Calculated properties

Calculations on the (10-11) surface of Ta6Nb (R-3) (8.2 Å film) with DFT-r2SCAN yield a surface formation energy of 2.82 J m-2. Calculations on a (001)-oriented surface of pyrite-type PdN2 (d_slab = 12.1 Å) with MACE-MPA-0 (machine-learned potential) (remark: doubtful: the cells may differ in a second way, such as a distortion that only some of them made, so their differences needn't come from the stated change) yield a surface formation energy of -0.86 J m-2. Calculations on a (110)-oriented surface of full-Heusler Ba2AuSb (d_slab = 14.3 Å) with DFT-PBEsol yield a surface formation energy of 0.50 J m-2. Calculations on the (110) surface of Ta4Mo5 (I4/mmm) (20.3 Å film) with DFT-r2SCAN yield a surface formation energy of 2.83 J m-2. Calculations on a (100)-oriented surface of LuVO3 perovskite (d_slab = 11.1 Å) with vdW-DF2 (remark: doubtful: it includes the strain energy of another functional's geometry) yield a surface formation energy of 1.49 J m-2. Calculations on a (100)-oriented surface of Rh2Pt intermetallic (I4/mmm, tetragonal) (d_slab = 5.4 Å) with DFT-PBEsol yield a surface formation energy of 2.73 J m-2. Calculations on the (001) surface of USb (Fm-3m) (9.1 Å film) with PBEsol+SOC yield a surface formation energy of 0.89 J m-2. Calculations on a (010)-oriented surface of Ga2SSe2 (Cm, monoclinic) (d_slab = 9.4 Å) with DFT-PBEsol yield a surface formation energy of 0.42 J m-2. Calculations on a (100)-oriented surface of InGa2As2Sb (Imm2, orthorhombic) (d_slab = 4.2 Å) with DFT-PBEsol yield a surface formation energy of 0.46 J m-2. Calculations on a (100)-oriented surface of MgAgCu2 intermetallic (I-4m2, tetragonal) (d_slab = 7.7 Å) with DFT-r2SCAN yield a surface formation energy of 1.21 J m-2. With optB88-vdW, we obtain for a (001)-oriented surface of zinc oxide (ZnO) (Pbca, orthorhombic) (d_slab = 8.4 Å) (remark: doubtful: it includes the strain energy of another functional's geometry) a surface formation energy of 1.47 J m-2. Calculations on a (11-20)-oriented surface of Mg2Cd2S3Te (P3m1, trigonal) (d_slab = 6.3 Å) with DFT-PBEsol yield a surface formation energy of 0.40 J m-2. Calculations on a (11-20)-oriented surface of Ba3Au intermetallic (R-3m, rhombohedral) (d_slab = 13.8 Å) with DFT (LDA) yield a surface formation energy of 0.67 J m-2. With SevenNet-0 (machine-learned potential), we obtain for a (110)-oriented surface of Fe5Pt2Pd2Ni intermetallic (P4mm, tetragonal) (d_slab = 3.7 Å) a surface formation energy of 1.42 J m-2. With DFT-PBEsol, we obtain for the (100) surface of Cs2MgSnTe4 (I-42m) (4.5 Å film) a surface formation energy of 0.19 J m-2. With DFT-PBEsol, we obtain for a (110)-oriented surface of Ag2GeS2Se (Cmc2_1, orthorhombic) (d_slab = 18.0 Å) a surface formation energy of 0.29 J m-2. Calculations on a (100)-oriented surface of ZrTi4Ir intermetallic (C2/m, monoclinic) (d_slab = 4.0 Å) with rev-vdW-DF2 (remark: doubtful: it includes the strain energy of another functional's geometry) yield a surface formation energy of 2.38 J m-2. With r²SCAN+rVV10, we obtain for a (001)-oriented surface of LaCoAl intermetallic (P2_1/c, monoclinic) (d_slab = 10.1 Å) a surface formation energy of 1.48 J m-2. With DFT-PBEsol, we obtain for a (100)-oriented surface of matlockite-type BaFI (P4/nmm, tetragonal) (d_slab = 13.8 Å) a surface formation energy of 0.36 J m-2. Calculations on a (100)-oriented surface of Nb3Ru4Cu intermetallic (I4/mmm, tetragonal) (d_slab = 8.8 Å) with PET-MAD-S 1.6 (machine-learned potential) yield a surface formation energy of 2.44 J m-2. Calculations on a (110)-oriented surface of CaSc4Ni5 intermetallic (P4/mmm, tetragonal) (d_slab = 9.0 Å) with r²SCAN+rVV10 (remark: doubtful: it includes the strain energy of another functional's geometry) yield a surface formation energy of 1.46 J m-2. Calculations on a (001)-oriented surface of zirconium palladium antimonide (ZrPdSb) (Pnma, orthorhombic) (d_slab = 15.8 Å) with DFT-PBEsol yield a surface formation energy of 1.64 J m-2. With DFT-r2SCAN, we obtain for a (010)-oriented surface of Hf4CN (Cmmm, orthorhombic) (d_slab = 15.1 Å) a surface formation energy of 2.33 J m-2. Calculations on the (010) surface of InGa4As5 (Cm) (4.1 Å film) with PET-OMat-S (machine-learned potential) yield a surface formation energy of 0.42 J m-2. With DFT-PBEsol, we obtain for the (010) surface of Al2Si2O7 (P21/c) (14.0 Å film) a surface formation energy of 1.12 J m-2. With DFT-PBEsol, we obtain for a (010)-oriented surface of vanadium nickel phosphide (V4Ni2P3) (Amm2, orthorhombic) (d_slab = 20.9 Å) a surface formation energy of 2.39 J m-2. Calculations on a (101)-oriented surface of titanium aluminum antimonide (Ti5AlSb2) (I4/mcm, tetragonal) (d_slab = 6.9 Å) with DFT-HSE06 (remark: doubtful: it includes the strain energy of another functional's geometry) yield a surface formation energy of 1.74 J m-2. Calculations on a (001)-oriented surface of hafnium gold sulfide (Hf4AuS8) (F-43m, cubic) (d_slab = 5.2 Å) with MS-PBEl (remark: doubtful: it includes the strain energy of another functional's geometry) yield a surface formation energy of 0.40 J m-2. With HISS+SOC, we obtain for a (010)-oriented surface of PBr5 (Pbcm, orthorhombic) (d_slab = 8.8 Å) (remark: doubtful: it includes the strain energy of another functional's geometry) a surface formation energy of 0.06 J m-2. With DFT-r2SCAN, we obtain for a (100)-oriented surface of MgAg2Cu intermetallic (I4/mmm, tetragonal) (d_slab = 10.0 Å) a surface formation energy of 1.10 J m-2. With DFT-r2SCAN, we obtain for a (001)-oriented surface of magnesium yttrium fluoride (MgY2F8) (C2/m, monoclinic) (d_slab = 4.3 Å) a surface formation energy of 0.43 J m-2. Calculations on a (001)-oriented surface of Pt2Cu intermetallic (I4/mmm, tetragonal) (d_slab = 16.7 Å) with MEAM (force field) yield a surface formation energy of 2.08 J m-2.